Computed values

Pd2AgH2 (P3m1)
functional: r2SCAN meta-GGA
ξ_clean (r²SCAN): 1780 nm
intrinsic London penetration depth calculated with r²SCAN: 35 nm
λ⟨ω²⟩ (r2SCAN): 1819 meV²
logarithmic moment ω_log of the Eliashberg spectral function at the r2SCAN level: 19.8 meV